Calculations on La$_3$Tl$_3$S$_3$TeSe$_2$ (Cm) with TASK yield an average electron effective mass of 1.08 m0.
Calculations on Cr$_7$Al$_2$ (P$\bar{3}$m1) with PET-OMat-S (machine-learned potential) yield an average volume per atom of 12.5 Å³ per atom.
Calculations on CsAlTe$_2$ (C2/c) with PET-OMat-S (machine-learned potential) yield a bulk modulus of 9 GPa.
Calculations on TiSiO$_4$ (C222$_1$) (on the lattice of SnSiO4) with LAK yield a computed band gap of 4.72 eV.
Calculations on Mg$_2$AuAg (P4/mmm) with PET-OMAD-S (machine-learned potential) yield a bulk modulus of 77 GPa.
Calculations on BaAgAsSe$_3$ (P2$_1$/m) with r2SCAN0 yield a computed band gap of 1.42 eV.
With HSE06+D3, we obtain for C$_2$F$_4$ (P2$_1$/c) (at 1 GPa) a computed band gap of 6.64 eV.
Calculations on Cd$_2$InPN$_4$ (Pmn2$_1$) (on the lattice of Mg2InPN4) with HSE06 hybrid DFT yield a computed minimum direct band gap of 2.085 eV.
Calculations on InGaTe2 (P3m1) with DFT-LDA (remark: without LO-TO splitting) yield a highest-frequency Γ mode without LO–TO splitting of 251 cm⁻¹.
Calculations on Lu$_2$ZnIn (I4/mmm) with r2SCAN meta-GGA yield an average volume per atom of 22.8 Å³ per atom.
Calculations on Rh$_6$GaSn (Cmmm) with AM05 (remark: doubtful: it includes the strain energy of another functional's geometry) yield a ΔE$_f$ of -0.29 eV per atom.
With DFT-LDA, we obtain for Ba$_2$LaTaO$_6$ (C2/m) (-1% biaxial strain in the (001) plane) a strain energy E$_s$ of 1.892 meV atom⁻¹ and a mean in-plane stress σ$_∥$ (positive = tensile) of -1.805 GPa.
With HSE06 hybrid DFT, we obtain for VS (P$\bar{6}$m2) a density of electronic states g(E) within roughly 0.4 eV on either side of the Fermi level of 0.539 states/eV per atom.
Calculations on InGa2AlSb4 (P-42m) (+2% biaxial strain in the (001) plane, other dimensions held) with evGW@r2SCAN yield a computed band gap of 0.59 eV.
With DFT (PBEsol), we obtain for PbCrF$_6$ (R$\bar{3}$) (remark: doubtful) a cell parameter a of 5.370 angstrom.
Calculations on V$_5$Cu (Cmmm) with HSE06 hybrid DFT yield a density of electronic states g(E) within roughly 0.2 eV on either side of the Fermi level of 0.674 states/eV per atom.
With r2SCAN meta-GGA, we obtain for double perovskite LiLa$_2$NbO$_6$ (+4.5% shear strain between [001] and [010]) a strain energy E$_s$ of 5.471 meV atom⁻¹ and a shear stress σ$_s$ of 3.012 GPa.
Calculations on LaYInAl (F-43m) with r2SCAN meta-GGA yield a volumetric mass density of 5.630 g/cm^3, a nearest-neighbor distance averaged over all atoms of 3.284 angstrom, a cell parameter a of 7.583 angstrom and an average distance from the Al site to its 8 nearest neighbors of 3.284 angstrom.
With PET-MAD-S 1.6 (machine-learned potential), we obtain for Na$_3$TaS$_4$ (P$\bar{4}$3m) a longitudinal wave velocity of the polycrystalline aggregate of 3.188 km/s, an aggregate shear-wave velocity V$_S$ of 1.892 km/s and a Debye temperature derived from elastic moduli of 181.4 K.
As measured, CuInSe2 (I-42d) has a band gap of 1.01 eV. Calculations on chalcopyrite CuInSe2 (I-42d) with PBE0 yield a computed minimum direct band gap of 1.472 eV.
Calculations on MgWPt$_2$ (P4/mmm) with HSE06 hybrid DFT yield a density of electronic states g(E) within roughly 0.2 eV on either side of the Fermi level of 0.430 states/eV per atom.
Calculations on PdPt$_2$As$_2$ (R$\bar{3}$m) (on the lattice of PdPt2Sb2) with MS1 yield a computed band gap of 0.00 eV.
Calculations on Be$_4$Si$_3$CN$_8$ (C2) (-3.6% uniaxial strain along [001], other dimensions held) with DFT (PBEsol) (remark: without LO-TO splitting) yield a highest-frequency Γ mode without LO–TO splitting of 1072 cm⁻¹.
Calculations on TiCr2 (Fd-3m) (+3% biaxial strain in the (001) plane, other dimensions held) with DFT (PBEsol) (remark: without LO-TO splitting) yield a highest-frequency Γ mode without LO–TO splitting of 376 cm⁻¹.